Calculated properties

| formula | space group | method | E_f [eV atom⁻¹] |
|---|---|---|---|
| Ga6V6Hf | Immm, No. 71 | r²SCAN | -0.28 |
| V4CrFeO12 | C2, No. 5 | r2SCAN+U | -2.25 |
| C16H18Br2N2NiO2S4 | P-1, No. 2 | r2SCAN+rVV10 | -0.11 |
| PdNi2Te3 | P2_1/m, No. 11 | r2SCAN+rVV10 | -0.22 |